Calculations on KNa2Ag3O6 [C2/m] with r2SCAN meta-GGA yield a mean distance from the Na site to its 10 nearest neighbours of 2.693 Å.